With PBE0@PBE, we obtain for La2GeBr2 [R-3m] a theoretical band gap of 1.34 eV.
With PBE+D3(BJ), we obtain for ZnCdSn2O6 [R3] a polycrystalline P-wave velocity of 5.341 km/s, an isotropic aggregate V_S of 2.493 km/s and a Θ_D (elastic) of 361.2 K.
Calculations on Sb substituting for Se in Ca4Te3Se [Pm-3m] (1 in 4) with DFT-PBE (remark: doubtful: the moment doesn't fit the electron count, so bands are partly filled on this k-mesh) yield a total spin moment per cell of 0.779 μB and a maximum local spin moment of 0.169 μB.
With DFT-PBE, we obtain for TaNbO5 [P21/m] a shortest interatomic distance of 1.789 angstrom.
With DFT-PBEsol, we obtain for a slab cut parallel to the (110) plane of FeAl (roughly 8 Å in thickness, outermost Al sites occupied by Rh) a density of states within about 0.2 eV of the Fermi energy of 1.074 states/eV per atom, a spin polarisation of the electronic states near the Fermi level of -45.98 % and a maximum local spin moment of 2.962 μB.
With DFT (LDA), we obtain for an ordered GaP0.6As0.4(11-20) slab [R3m] (7.8 Å thick film) (remark: doubtful: it includes the strain energy of another functional's geometry) an E_surf of 0.89 J/m².
Calculations on the (11-20) surface of In2NP [P3m1] (3.9 Å film) with HSE03 yield a theoretical band gap of 2.21 eV.
With PBE+D3(BJ), we obtain for a 2D sheet of ordered Zr0.5Ti0.5Se2 [P2/m] (2-layer) a work function Φ of 5.34 eV.